With AM05, we obtain for AlGa2In3Sb6 (No. 157) an InGaSb2–InAlSb2 mixing energy (P3m1 endmembers as reference) of 1.237 meV atom⁻¹.